Calculated properties

Q: What does GGA-PBE give for the (11-20) surface of PbSnSSe in R3m (4.3 Å film)?
A: The electron affinity is 3.32 eV.

Task: estimate the r²SCAN result for a free-standing 2D crystal of MoSSe.
Answer: electron affinity 4.21 eV

Q: What does LDA give for the (112̄0) surface plane of ordered Sn₀.₅Ge₀.₅ in R3̄m (hydrogen-terminated film, 4.3 Å thick)?
A: The electron affinity is 3.69 eV.

Task: estimate the r²SCAN+rVV10 result for the (112̄0) surface plane of ordered Sn₀.₂₅Ge₀.₇₅ in R3m (hydrogen-terminated film, 6.3 Å thick).
Answer: electron affinity 3.44 eV

Q: What does r²SCAN give for the (110) surface plane of ordered SrSe₀.₅S₀.₅ in P4/mmm (12.4 Å thin film)?
A: The electron affinity is 1.93 eV.

Task: estimate the GGA-PBE result for the (11-20) surface of Zn5S4Se in R3m (5.8 Å film).
Answer: electron affinity 3.65 eV

Q: What does GGA-PBE give for a free-standing 2D crystal of SnScSbTe₄ (remark: doubtful)?
A: The electron affinity is 3.69 eV.

Task: estimate the HSE06@PBE result for a neutral Se vacancy (4-fold site) in a sheet of Bi₂OSe₂ (20-site supercell) (remark: doubtful).
Answer: electron affinity 4.32 eV

Q: What does HSE give for a slab model of the (110) surface of YPbPS (thickness ≈ 12 Å, indices referred to the ordered cell, Bi substituted for the outermost Y)?
A: The electron affinity is 3.59 eV.

Task: estimate the HSEsol result for a free-standing 2D crystal of 2H-tungsten ditelluride (3 ML).
Answer: electron affinity 3.71 eV

Task: estimate the LDA result for the (0001) surface plane of α-quartz silica (9.1 Å thin film).
Answer: electron affinity 4.98 eV
In the lab, SiO2 (amorphous) shows an electron affinity of 0.9 eV (300 K, approximate).

Task: estimate the LDA result for the (100) surface plane of ordered Al₀.₄Ga₀.₆P in I4̄m2 (5.8 Å thin film).
Answer: electron affinity 5.24 eV

Task: estimate the r²SCAN result for a slab model of the (112̄0) surface of ordered Cs₀.₅Rb₀.₅I (approximately 11 Å thick, {110} in cubic notation).
Answer: electron affinity 1.38 eV

Q: What does PBE0@PBE give for the (112̄0) surface plane of rhombohedral cadmium metastannate (8.2 Å thin film)?
A: The electron affinity is 5.20 eV.

Task: estimate the GGA-PBE result for the (101̄0) surface plane of InGa₅P₃As₃ in P31m (6.0 Å thin film).
Answer: electron affinity 4.48 eV

Task: estimate the GGA-PBE result for the (112̄0) surface plane of ordered Ga₀.₈Al₀.₂Sb in R3m (4.3 Å thin film).
Answer: electron affinity 3.56 eV

Task: estimate the HSE06@PBE result for a free-standing 2D crystal of rhombohedral molybdenum disulphide (3 ML) (remark: doubtful).
Answer: electron affinity 3.99 eV
As measured, MoS2 (P63/mmc) has an electron affinity of 4 eV.

Q: What does revPBE+D3(BJ) give for a free-standing 2D crystal of 2H-gallium(II) sulfide (1L)?
A: The electron affinity is 3.58 eV.

Q: What does revTPSS give for a sheet of WMoTe4 in Pmma (2 layers)?
A: The electron affinity is 3.80 eV.

Task: estimate the HSE06@PBE result for the (110) surface plane of 3C-silicon carbide in F4̄3m (hydrogen-terminated film, 12.3 Å thick).
Answer: electron affinity 2.90 eV

Q: What does GGA-PBEsol give for the (110) surface plane of lithium aluminium hydride in P4̄3m (14.2 Å thin film)?
A: The electron affinity is 3.48 eV.

Q: What does HSE06@PBE give for the (110) surface plane of zinc blende Si₀.₅Ge₀.₅ in F4̄3m (hydrogen-terminated film, 9.9 Å thick)?
A: The electron affinity is 3.11 eV.

Q: What does LDA give for the (112̄0) surface plane of InAlPSb in R3m (4.2 Å thin film)?
A: The electron affinity is 3.90 eV.

Task: estimate the r²SCAN result for the (100) surface of InAlP2 in Pmn21 (6.0 Å film).
Answer: electron affinity 4.27 eV

Task: estimate the RPBE result for the (001) surface of SnGeO4 in P21/c (7.4 Å film).
Answer: electron affinity 6.15 eV

Q: What does GGA-PBEsol give for the (010) surface plane of shcherbinaite (vanadium(V) oxide) (17.5 Å thin film)?
A: The electron affinity is 5.63 eV.
As measured, V2O5 (Pmmn) has an electron affinity of 6.46 eV.

Task: estimate the LDA result for a slab model of the (100) surface of ordered Hg₀.₅Zn₀.₅F₂ (t_film ≈ 10 Å, surface ∥ parent {110}_tet, Cl replacing the outermost F).
Answer: electron affinity 6.62 eV

Q: What does TPSS give for a slab model of the (100) surface of hafnia (≈7-Å-thick layer)?
A: The electron affinity is 1.88 eV.

Q: What does PW91 give for the (112̄0) surface plane of rhombohedral germanium telluride (4.2 Å thin film)?
A: The electron affinity is 4.13 eV.
When GeTe (R3m) is measured, the electron affinity is 4.2 eV (2e+20 carriers per cm³, from Al-Al2O3-GeTe junction, tunnelling).

Task: estimate the rev-vdW-DF2 result for a free-standing 2D crystal of boron nitride in P6̄m2 (4 ML) (remark: doubtful).
Answer: electron affinity 1.74 eV
Measurements on BN (cubic, F-43m) find an electron affinity of -0.3 eV.

Task: estimate the PBE+D3 result for a (010) film of Si2N2O (about 8 Å thick, with Sb for the outermost N).
Answer: electron affinity 2.67 eV

Task: estimate the HSEsol result for the (110) surface plane of potassium platinum nickel hydride (K₄PtNiH₄) in P4/mmm (5.7 Å thin film).
Answer: electron affinity 1.55 eV